{"compound": "β-Ga1.25Al0.75O3/β-Ga1.75Al0.25O3 heterojunction, pseudomorphic on β-Ga1.75Al0.25O3(−201)", "method": "a dielectric-dependent hybrid + spin-orbit coupling", "CBO (β-Ga1.75Al0.25O3 − β-Ga1.25Al0.75O3) [eV]": -0.407, "calculated band gap of β-Ga1.25Al0.75O3 [eV]": 5.817, "calculated band gap of β-Ga1.75Al0.25O3 [eV]": 5.306}